1. Y5Se7 (C2/m): GGA-PBEsol E_f -1.9 eV per atom
2. Ta5Ga3 (I4/mcm), (211) surface: r²SCAN vacuum work function 4.5 eV
3. monoclinic K₂Hf₂S₅ (C2/c): AMSET (on HSE06's bands) μn (photodiode) 6.6 cm²/Vs, mobility μp of holes in the photodiode material 3.4 cm²/Vs
4. TaGe (P213), (221) surface: GGA-PBEsol γ_surf 2.3 J/m^2